Simulation summary

Calculations on AuInS2 [Pmn21] with HSEsol yield a computed E$_{gap}$ of 0.00 eV.
With DFT-PBEsol, we obtain for PbMnTi [P6$_3$/mmc] (remark: doubtful) a computed E$_{gap}$ of 0.00 eV.
With DFT-HSE06, we obtain for SnPt$_2$MgSr [I-4m2] a computed E$_{gap}$ of 0.00 eV.
Calculations on AgBS$_2$ [C2/c] (-3% equibiaxial strain in (001)) with DFT (LDA) yield a computed E$_{gap}$ of 1.33 eV.